Computed values

formula; symmetry; system; method; remark; result
extra Ag atom in amorphous SiO2 with one OH group per six Si; -; net charge -1, mean of per-cell minimum-energy sites; DFT-r2SCAN; the glass is a bond-switching model; "Bader effective charge of Ag, positive for electron loss 0.29 e; total magnetization 0.0 μ_B"
C-doped AlAs (F-43m, 3.4×10²⁰ cm⁻³, 1.56% of Al sites substituted); -; periodic dopants in the neutral charge state, lattice vectors of the r2SCAN-relaxed undoped host, spin-orbit effects omitted; TASK on r2SCAN geometries; not checked against measurements; "calculated VBM-referenced mean energy of the in-gap impurity band (IB) for majority spin 1.41 eV; calculated bottom of the majority-spin impurity band in the band gap, measured from the valence band maximum 1.14 eV; calculated upper edge of the majority-spin impurity band in the gap, measured from the valence band maximum 1.48 eV; degree of filling of the spin-majority impurity band in the forbidden gap 96 %; proportion of the impurity-induced majority-spin gap states residing on carbon 25 %; weight on the first coordination shell of C of the majority-spin impurity band (IB) within the bandgap 44 %"
Cl elimination from adsorbed SiBrCl3 to adsorbed SiBrCl2 on Si-terminated ZrSi2(021) (lattice axes c < a < b); -; -; harmonic transition-state theory on rev-vdW-DF2; "this method missed its lab check on barriers; DFT didn't follow the whole path"; "log10 of the forward rate constant in s⁻¹ at 200 °C 10.1; log10 of the forward rate constant in s⁻¹ at 300 °C 10.5; log10 of the forward rate constant in s⁻¹ at 400 °C 10.8; 300 °C reverse rate constant per site at unit coverages, log10(k/s⁻¹) -4.4; log10 of the reactive sticking coefficient at 300 °C -2.9"
(101) surface of α-cristobalite SiO2 with NH2 at a coverage of 4.9 nm⁻²; -; "surface N atom (bonded to 2 H and Si, and to Zr of the adsorbate; 0.4 Å below the adsorbate-free surface's top heavy atom) beside the adsorbed product of the step N-H* + Zr(NMe2)4 → N-Zr(NMe2)3* + HNMe2, 0.61 nm⁻² coverage"; r2SCAN+rVV10; "one of several forms of this termination; the surface is metastable, as it has a lower form; the product may have lower forms"; "interatomic distance between bonded N and H atoms 1.02 angstrom; interatomic distance between bonded N and Si atoms 1.75 angstrom; nitrogen–zirconium bond distance to the adsorbate 2.61 angstrom"
amorphous SiO2 on amorphous InGaZnO4 (model 2); -; "Ga atom (bonded to 4 O at 1.80 to 1.89 Å; 3.4 Å from the defect's centre; 3.4 Å into the amorphous InGaZnO4 from the interface) at an O vacancy with added F (charge +1; 4.0 Å into the amorphous InGaZnO4 from the interface) in a stack"; DFT-HSE06; "one small model of the interface; includes a wider rearrangement of the stack; atoms move off their sites"; ground-state Ga partial charge from intrinsic atomic orbitals 1.09 e
surface reaction SiH4* → SiH3* + H* over PtSi(011), Si-terminated, axes b < a < c, with a preadsorbed Pt density of 17.7 per nm²; -; lateral cell area: 1.58 nm²; harmonic transition-state theory on optB88-vdW//rev-vdW-DF2; "the same calculation in rev-vdW-DF2 missed its lab check on clean surfaces' barriers; an adsorbed state may be short-lived; it may split as it lands; the saddle has no imaginary mode on a rigid slab"; "log10 of the forward rate constant in s⁻¹ at 200 °C 10.7; log10 of the forward rate constant in s⁻¹ at 300 °C 10.9; log10 of the forward rate constant in s⁻¹ at 400 °C 11.0"
Hf precursor TDMAH adsorbed on a bare (111)-oriented Ag substrate; -; associative (non-dissociative) adsorption at 0.87 nm⁻²; rev-vdW-DF2; the same calculation in r2SCAN+rVV10 missed its lab check; E_ads (negative for stable adsorption) -1.13 eV
ZB InP; -; nitrogen–hydrogen defect pair (N_P–H_i), charge 0, spin 1/2, about C3v symmetry, nucleus: P with 4 In at 2.56 to 2.57 Å, 8.77 Å from the atom with the most spin, mean of 6 alike; r2SCAN on HSE06 geometries; the isotropic part lacks core polarization; "³¹P Fermi contact hyperfine constant 6.67 MHz; ³¹P anisotropic hyperfine coupling constant b (A∥ = a + 2b) 0.58 MHz"
Re; P63/mmc; free-standing 0.74 nm diameter [0001] nanowire, 13 atoms per repeat, 300 K, current along the wire; DFT-r2SCAN; "not checked against measurements; magnetic here, unlike the bulk, perhaps spuriously"; "Sharvin conductance at a Fermi-level offset of -0.2 eV 2.87 G₀; Sharvin conductance at a Fermi-level offset of -0.1 eV 4.12 G₀; Sharvin conductance at a Fermi-level offset of +0.1 eV 3.58 G₀; Sharvin conductance at a Fermi-level offset of +0.2 eV 5.22 G₀"
AlN(0001), with three F for every four top Al atoms; -; "surface F atom (bonded to Al; 0.1 Å below the adsorbate-free surface's top heavy atom; one of 2 alike) beside reacted SiH2Cl2 (split into ClH2Si (on Al and F) and Cl (on Al)), coverage 1.00 per nm²"; r2SCAN+rVV10; "the slab has an unscreened polarization field; other products may be lower"; interatomic distance between bonded F and Al atoms 1.67 angstrom
O_i near the a-Al2O3/a-SiO2 interface; -; 2.6 Å deep in a-Al2O3 from interface 1, coordination 1 Al + 1 Si (q = +1), 1 Al + 1 Si (q = -2); HISS; "one site in one model; a metastable level in HSE06; the defect moves or rebonds away from this site; the same calculation in HSE06 missed its lab check"; (+1/0) charge transition level above the a-Al2O3 VBM 1.47 eV
the gas-phase protolysis VOCl3 + CH3OH → VO(CH3O)Cl2 + HCl; -; -; CCSD(T)//ωB97X-D3(BJ); the same calculation in ωB97M-V missed its lab check on transition metals' reaction enthalpies; H(products) − H(reactants) at 298 K -26.5 kJ mol⁻¹